According to B3PW91, cubic double perovskite ScPb$_2$TaO$_6$ (at p = 6 GPa) has a calculated lowest direct band-gap energy E$_{dir}$ of 4.416 eV.